Calculated properties

formula	space group	theory	remark	DD-r2SCANH minimum direct gap minus fundamental gap [eV]
AgMg2AlSe4	I-42m	DD-r²SCANH with spin-orbit coupling	-	0.00
P$_4$O$_9$	R-3c	DD-r²SCANH	-	0.09
CuC$_2$N$_3$	Cmcm	DD-r²SCANH with spin-orbit coupling	-	0.16
ZnBeSi$_2$N$_4$	I-4	DD-r²SCANH with spin-orbit coupling	-	0.17
YTa(PO$_4$)$_2$(SO$_4$)	Cc	DD-r²SCANH with spin-orbit coupling	-	0.00
BaLa$_2$ZnS$_5$	I4/mcm	DD-r²SCANH with spin-orbit coupling	-	0.00
LaCuOSe	P4/nmm	DD-r²SCANH with spin-orbit coupling	-	0.00
RbCu$_2$I$_3$	Pnma	DD-r²SCANH with spin-orbit coupling	-	0.00
Ag2S	Cmcm	DD-r²SCANH with spin-orbit coupling	-	0.15
COS	R3m	DD-r²SCANH	-	0.22
SrGa$_2$Te$_4$	Cccm	DD-r²SCANH with spin-orbit coupling	-	0.29
Hf$_3$TiO$_8$	I-42m	DD-r²SCANH with spin-orbit coupling	-	0.17
H14SiC4N2F6	P-1	DD-r²SCANH	-	0.02
ScGaO$_3$	C2/m	DD-r²SCANH with spin-orbit coupling	-	0.00
ZnInAsTe	R3m	DD-r²SCANH with spin-orbit coupling	-	0.00
Zn2SiTe4	I-4	DD-r²SCANH with spin-orbit coupling	-	0.20
PrAsO$_3$	P2$_1$/m	DD-r²SCANH	4f levels left out	0.00
InAlP$_2$	P-4m2	DD-r²SCANH with spin-orbit coupling	-	0.25
LaBiO$_2$I$_2$	P4mm	DD-r²SCANH with spin-orbit coupling	-	0.17
Cd3BeSe4	P-43m	DD-r²SCANH with spin-orbit coupling	-	0.00
Ba$_2$ZrO$_4$	Pbam	DD-r²SCANH with spin-orbit coupling	-	0.11
BaLa2O4	Pnma	DD-r²SCANH with spin-orbit coupling	-	0.12
K$_5$La$_4$Si$_4$O$_{16}$F	I-4	DD-r²SCANH with spin-orbit coupling	-	0.01
MgSnAsP	I2$_1$2$_1$2$_1$	DD-r²SCANH with spin-orbit coupling	-	0.00
Ag7PS6	P213	DD-r²SCANH with spin-orbit coupling	-	0.00
Tb$_3$GaO$_6$	Cmc2$_1$	DD-r²SCANH	4f levels left out	0.14
ScSbO$_4$	Cmmm	DD-r²SCANH with spin-orbit coupling	-	0.00
Ag$_3$Cd$_2$F$_7$	Cmc2$_1$	DD-r²SCANH with spin-orbit coupling	-	0.09
CaLaGa$_3$O$_7$	Cmm2	DD-r²SCANH with spin-orbit coupling	-	0.00
CaMg$_2$Bi$_2$	P-3m1	DD-r²SCANH with spin-orbit coupling	-	0.03
CdGeAsP	I2$_1$2$_1$2$_1$	DD-r²SCANH with spin-orbit coupling	-	0.00
Sc2GeTe4	R-3m	DD-r²SCANH with spin-orbit coupling	-	0.17